Calculated properties

## BeAs2 (C2/c, no. 15), S replacing As, 8f site at (0.17, 0.06, 0.93)
r2SCAN with HSE06 band edges results
number of unpaired spins in charge state +1: 0.00
number of unpaired spins in charge state 0: 1

## RhSnS (P21/c, no. 14), Rh vacancy defect
r2SCAN with HSE06 band edges results
remark: further charges may be stable
number of unpaired spins in charge state +1: 0.00
number of unpaired spins in charge state 0: 1

## BaGaAlTe4 (P4/nbm), Mg on Ga's site
r2SCAN+rVV10 with HSE06 band edges results
remark: further charges may be stable
number of unpaired spins in charge state 0: 1
number of unpaired spins in charge state -1: 0.00

## Sr3As4 (Fdd2, no. 43), Si replacing As, 16b site (0.09, 0.5, 0.0)
r2SCAN+rVV10 with HSE06 band edges results
number of unpaired spins in charge state +1: 0.00
number of unpaired spins in charge state 0: 1
number of unpaired spins in charge state -1: 0.00

## MgInAlTe4 (I-4, no. 82), Sn replacing In
r2SCAN+rVV10 with HSE06 band edges results
number of unpaired spins in charge state +1: 0.00
number of unpaired spins in charge state 0: 1
number of unpaired spins in charge state -1: 0.00

## 3R-CuRhO2, C replacing O
r2SCAN with HSE06 band edges results
remark: further charges may be stable
number of unpaired spins in charge state 0: 0.00
number of unpaired spins in charge state -1: 1
number of unpaired spins in charge state -2: 0.00

## CuAlTeS (Cc), Te vacancy
r2SCAN with HSE06 band edges results
number of unpaired spins in charge state +2: 0.00
number of unpaired spins in charge state 0: 0.00
number of unpaired spins in charge state -1: 1
number of unpaired spins in charge state -2: 0.00

## Zn4O(AsO4)2 (P21/c, no. 14), Si replacing As, reduced coordinates (0.0, 0.52, 0.21), position 4e
r2SCAN with HSE06 band edges results
remark: further charges may be stable
number of unpaired spins in charge state 0: 1
number of unpaired spins in charge state -1: 0.00